DFT results

1. monoclinic LaY<sub>3</sub>Ge<sub>2</sub>Mo<sub>2</sub>O<sub>16</sub> (C2), (010) plane strained biaxially by +3%, remaining dimensions unchanged: DFT (r2SCAN) (remark: doubtful) m<sub>h</sub>* (harmonic average over directions) 6.036 m_e
2. SrHgGeSe4 (Ama2), at 3 GPa: r2SCAN+D3(BJ) m<sub>h</sub>* (harmonic average over directions) 0.519 m_e
3. SrCa4MgSe6 (C2/m): PBEsol+D3 m<sub>h</sub>* (harmonic average over directions) 0.378 m_e
4. monoclinic tetrathiafulvalene (C<sub>6</sub>H<sub>4</sub>S<sub>4</sub>), at a pressure of 1 GPa: rVV10 m<sub>h</sub>* (harmonic average over directions) 1.853 m_e
5. trigonal W<sub>2</sub>Mo<sub>2</sub>SeTe<sub>7</sub> (P3m1): r2SCAN+rVV10 m<sub>h</sub>* (harmonic average over directions) 1.482 m_e
6. orthorhombic Cd<sub>4</sub>OS<sub>3</sub> (Pmn2<sub>1</sub>), +1.5% [100] uniaxial strain: DFT (PBEsol) m<sub>h</sub>* (harmonic average over directions) 0.277 m_e, ΔE vs. the undeformed cell 0.732 meV atom⁻¹, longitudinal stress in uniaxial tension (+) or compression (−) 0.711 GPa
7. Cs4Sr2Cl4IBr3 (Amm2): hybrid DFT (HSE06) (remark: doubtful) m<sub>h</sub>* (harmonic average over directions) 2.317 m_e
8. rhombohedral Al<sub>5</sub>PSb<sub>4</sub> (R3m), (0001) plane strained biaxially by +1.5%, remaining dimensions unchanged: DFT (LDA) (remark: doubtful: the gap is so narrow that the bands may be inverted) m<sub>h</sub>* (harmonic average over directions) 0.176 m_e
9. Zn3SeTe2 (Cc): DFT (PBEsol) m<sub>h</sub>* (harmonic average over directions) 0.219 m_e
10. cubic BaSrLaRuO<sub>6</sub> (F-43m): OFR2 (remark: not the ground state; doubtful) m<sub>h</sub>* (harmonic average over directions) 1.850 m_e
11. hexagonal LiBa<sub>2</sub>AgP<sub>2</sub> (lithium barium silver phosphide) (P-6m2): DFT (r2SCAN) m<sub>h</sub>* (harmonic average over directions) 0.179 m_e, arithmetic mean of the Voigt and Reuss shear moduli 33.55 GPa, E<sub>Hill</sub> 81.83 GPa, stiffness matrix element C11 102.3 GPa, stiffness matrix element C12 26.61 GPa
12. rhombohedral In<sub>2</sub>ZrBr<sub>6</sub> (indium zirconium bromide) (R-3): r2SCAN+rVV10 (remark: doubtful) m<sub>h</sub>* (harmonic average over directions) 0.958 m_e
13. triclinic ScGaV<sub>2</sub>O<sub>8</sub> (scandium gallium vanadium oxide) (P-1): DFT (PBEsol) m<sub>h</sub>* (harmonic average over directions) 2.486 m_e
14. orthorhombic elemental sulfur (Cmcm): rev-vdW-DF2 (remark: doubtful) m<sub>h</sub>* (harmonic average over directions) 0.594 m_e
15. Mg3Zn3S4Te2 (P3m1): BEEF-vdW (remark: doubtful: the gap is so narrow that the bands may be inverted) m<sub>h</sub>* (harmonic average over directions) 0.418 m_e
16. triclinic C<sub>14</sub>H<sub>18</sub>Br<sub>2</sub>At<sub>2</sub>N<sub>2</sub> (P-1), -0.75% [100] uniaxial strain: DFT (PBEsol) (remark: doubtful: the cell isn't fully relaxed) m<sub>h</sub>* (harmonic average over directions) 4.060 m_e, ΔE vs. the undeformed cell 0.014 meV atom⁻¹, longitudinal stress in uniaxial tension (+) or compression (−) 0.001 GPa